Calculated properties

With PBEsol on rescaled r²SCAN geometries, we obtain for a free-standing 3.05 nm thick (110) film of Ag (space group Fm-3m) (21 atomic layers) (remark: this method missed its lab check on elements' work functions) a work function of 4.27 eV.